First-principles data

N dangling bond (backed by two Si and one Ga) near the interface of Si3N4 on the polar faces of GaN, depth 1.4 Å in a-Si3N4 from interface 1 with the Ga face (0001) of GaN by TASK (remark: one site in one model; shallow levels aren't counted) -> lowest-energy charge state with the Fermi level at the GaN valence band edge 0.00 e, stable charge state at the CBM of GaN -1 e
interstitial H near the interface of SiO2 on the polar faces of GaN, site in GaN, distance to interface 1 = 5.0 Å, GaN(0001) of Ga polarity next to SiO2, q = +1: bound to 1 N, q = -1: bound to 3 Ga by HISS (remark: one site in one model; shallow levels aren't counted) -> lowest-energy charge state with the Fermi level at the GaN valence band edge 1 e, stable charge state at the CBM of GaN -1 e